Calculated properties

Q: What does r2SCAN give for the (100) surface of FePd2Ni4 (C2/m) (4.2 Å film)?
A: The N(E) within ~0.2 eV of EF is 0.942 states/eV per atom, the spin polarisation near the Fermi level is -68.20 % and the maximum atom-resolved spin moment is 3.226 Bohr magnetons.

Task: estimate the r2SCAN+D3(BJ) result for the (11-20) BaCu2Ga surface (R-3m) (film 8.7 angstroms in thickness).
Answer: N(E) within ~0.2 eV of EF 0.631 states/eV per atom

Q: What does r2SCAN give for the (11-20) AlB2-type MoB2 surface (film 7.5 angstroms in thickness)?
A: The N(E) within ~0.2 eV of EF is 0.639 states/eV per atom.

Q: What does PBEsol give for TiMo (Cmmm)?
A: The N(E) within ~0.2 eV of EF is 1.145 states/eV per atom and the avg. Fermi velocity vF is 4.627 10⁵ m/s.

Task: estimate the PBE result for Ta5As4 (I4/m).
Answer: N(E) within ~0.2 eV of EF 0.345 states/eV per atom

Task: estimate the PBEsol result for the (11-20) TaRu surface (R-3m) (film 5.8 angstroms in thickness).
Answer: N(E) within ~0.2 eV of EF 1.214 states/eV per atom

Q: What does PBE give for La2PtAlSi2 (Imm2)?
A: The N(E) within ~0.2 eV of EF is 0.641 states/eV per atom.

Q: What does LDA give for the (110) surface of AgCoAl (I4mm) (12.2 Å film)?
A: The N(E) within ~0.2 eV of EF is 0.685 states/eV per atom.

Q: What does WC give for Nb2Mo3 (C2/m)?
A: The N(E) within ~0.2 eV of EF is 0.552 states/eV per atom.

Task: estimate the r2SCAN+rVV10 result for WMoVS6 (Cm).
Answer: N(E) within ~0.2 eV of EF 0.343 states/eV per atom

Q: What does PBE give for the (11-20) HfZrCN surface (R3m) (film 6.5 angstroms in thickness) (remark: doubtful)?
A: The N(E) within ~0.2 eV of EF is 0.495 states/eV per atom.

Q: What does PBEsol give for ZrNiSi2 (Pmn21)?
A: The N(E) within ~0.2 eV of EF is 0.296 states/eV per atom.

Task: estimate the r2SCAN result for the (010) surface of In3GaTe4 (P-1) (20.9 Å film).
Answer: N(E) within ~0.2 eV of EF 0.325 states/eV per atom

Task: estimate the PBEsol result for the (10-10) hexagonal close-packed Ir surface (film 9.4 angstroms in thickness).
Answer: N(E) within ~0.2 eV of EF 1.140 states/eV per atom

Task: estimate the PBEsol result for a (101)-oriented film of CaCo2As2 (slab thickness of about 11 Å, indexed in the ordered cell, As atoms nearest the surface replaced with P).
Answer: N(E) within ~0.2 eV of EF 0.676 states/eV per atom, spin polarisation near the Fermi level 5.34 % and maximum atom-resolved spin moment 0.221 Bohr magnetons

Task: estimate the PBE result for the (1 1 0) B2 CoTi surface (Pm-3m) (film 8.4 angstroms in thickness).
Answer: N(E) within ~0.2 eV of EF 0.822 states/eV per atom, spin polarisation near the Fermi level 16.51 % and maximum atom-resolved spin moment 0.608 Bohr magnetons

Task: estimate the PBE result for a nanosheet of SbNbS4 (P2/m) (2-layer stack).
Answer: N(E) within ~0.2 eV of EF 0.178 states/eV per atom

Task: estimate the r2SCAN result for the (10-11) surface of ZrCo6Ge6 (P6/mmm) (7.6 Å film).
Answer: N(E) within ~0.2 eV of EF 0.702 states/eV per atom

Task: estimate the r2SCAN result for the (0 1 0) CSi4 surface (C2/m) (film 7.0 angstroms in thickness).
Answer: N(E) within ~0.2 eV of EF 0.145 states/eV per atom

Task: estimate the LDA result for the (0 0 1) MoPt surface (Pmma) (film 4.9 angstroms in thickness).
Answer: N(E) within ~0.2 eV of EF 0.819 states/eV per atom

Q: What does PBE give for B1 LaAs (remark: doubtful)?
A: The N(E) within ~0.2 eV of EF is 0.091 states/eV per atom.

Task: estimate the PW91 result for the (10-11) In surface (R-3m) (film 5.8 angstroms in thickness) (remark: doubtful).
Answer: N(E) within ~0.2 eV of EF 0.672 states/eV per atom

Q: What does PBEsol give for TiGeSi (C2/c)?
A: The N(E) within ~0.2 eV of EF is 0.358 states/eV per atom.

Task: estimate the r2SCAN result for AgPbSn (Fmmm).
Answer: N(E) within ~0.2 eV of EF 0.369 states/eV per atom

Task: estimate the PBEsol result for a (10-10) film of Pd (about 9 Å thick).
Answer: N(E) within ~0.2 eV of EF 1.663 states/eV per atom

Q: What does r2SCAN give for the (0 1 0) ZrPtSi2 surface (Pmc21) (film 20.8 angstroms in thickness)?
A: The N(E) within ~0.2 eV of EF is 0.549 states/eV per atom.

Q: What does PBE give for the (0 0 1) CoB surface (Pnma) (film 7.8 angstroms in thickness)?
A: The N(E) within ~0.2 eV of EF is 0.790 states/eV per atom.

Task: estimate the r2SCAN result for hcp Y.
Answer: N(E) within ~0.2 eV of EF 1.808 states/eV per atom

Q: What does PBEsol give for the (11-20) MnFeNi surface (P3m1) (film 3.6 angstroms in thickness) (remark: doubtful)?
A: The N(E) within ~0.2 eV of EF is 1.776 states/eV per atom.

Task: estimate the r2SCAN+rVV10 result for the (1 1 0) CoRu surface (P4/mmm) (film 3.6 angstroms in thickness).
Answer: N(E) within ~0.2 eV of EF 1.014 states/eV per atom and spin polarisation near the Fermi level 10.69 %

Q: What does PW91 give for the (111) surface of Cu (Fm-3m) (12.6 Å film)?
A: The N(E) within ~0.2 eV of EF is 0.318 states/eV per atom.

Q: What does r2SCAN give for a (0001) film of TaMo4 (about 14 Å thick ({111} on the underlying cubic axes))?
A: The N(E) within ~0.2 eV of EF is 0.657 states/eV per atom.